Q: What does vdW-DF2 give for GeH2 adsorbed on the clean Cu(111) surface (molecular adsorbate, areal density 1.14 nm⁻²) (remark: the same calculation in r2SCAN+rVV10 missed its lab check; at best metastable, as a reacted form is lower in r2SCAN+rVV10)?
A: The E_slab+ads − E_slab − E_ads,free is -1.60 eV.

Task: estimate the HSE result for Be on Si's site in alpha-quartz SiO2 (P3221) (in its lowest form at each charge) (remark: the spin is unsure; depends on the cell's size; not checked against measurements).
Answer: V_rel (q = 0) 8.7 Å³, slope of the defect formation energy versus biaxial strain in the (001) plane (tensile positive) for charge state 0 -81 meV/%, lowest slope of formation energy vs. tensile strain among defect orientations, uniaxial stress along [100], charge 0 -66 meV/% and dE_f/dε for uniaxial stress ∥ [100] (ε > 0 in tension, q = 0, max. over orientations) 11 meV/%

Q: What does HSE give for the Cu_Hf defect in HfZrO4 (Pc, No. 7) (polar orthorhombic phase, Hf and Zr in alternate (001) planes, charge +1, spin 2, about C1 symmetry, nucleus: O with 1 Cu at 1.98 Å, 2 Zr at 2.14 to 2.34 Å and 1 Hf at 2.24 Å, 1.98 Å from the atom with the most spin) (remark: this charge is never the stable one; a lower, rearranged state exists)?
A: The p-orbital spin population in the atom's PAW sphere is 0.170 electrons.

Task: estimate the LDA result for wurtzite-structure AlN with 8.33% of its cation sites occupied by Sc (film orientation (0001), -2% biaxial strain, Al44Sc4N48 simulation cell, one quasi-random structure) (remark: not checked against measurements).
Answer: clamped static relative permittivity perpendicular to the c axis 8.27 and clamped static relative permittivity along the c axis 9.83

Q: What does r2SCAN+rVV10//rev-vdW-DF2 give for the reaction Ti(CH3CH(CH3)O)(NH)* → Ti(CH3CH(CH3)O)* + NH* on N/Ti-terminated TiN(100) (remark: the same calculation in rev-vdW-DF2 missed its lab check)?
A: The transition-state energy relative to the adsorbed reactant is 2.81 eV.

Task: estimate the HSE06 on r2SCAN geometries result for a Ga atom (bonded to 5 O at 1.84 to 2.06 Å) in amorphous oxide of Ga and Zn in the atomic ratio 1:1 (pristine structure from quench run 1) (remark: such values missed their lab check; a learned potential made the glass).
Answer: ⁷¹Ga quadrupolar coupling constant C_Q -11.6 MHz

Q: What does r2SCAN with a full core hole give for an O atom (neighbours Zn at 1.88 Å (which has 4 O), Zn at 1.91 Å (4 O), In at 2.14 Å (6 O)) in amorphous 3:1:2 indium-gallium-zinc oxide (pristine structure from quench run 2, 1 eV line broadening, absolute energy scale set by the measured peak of ZnO) (remark: not checked against measurements; a learned potential made the glass)?
A: The peak absorption cross section at the oxygen K edge (1st peak out of 3) is 1.11 Mb, the X-ray absorption cross-section σ at the 2nd of 3 O K-edge peaks is 0.57 Mb and the photoabsorption cross-section σ at the 3rd of 3 O K-edge peaks is 0.44 Mb.

Task: estimate the DD-RSH-CAM result for the P_O defect in baddeleyite (ZrO2) (substitutional on Wyckoff letter e (multiplicity 4), CN(Zr) = 3, CN(O) = 1, overall mean neighbour distance 2.21 Å).
Answer: r_min(P–Zr), charge state q = -1 2.42 Å and off-center distance of the P dopant, charge state -1 0.95 Å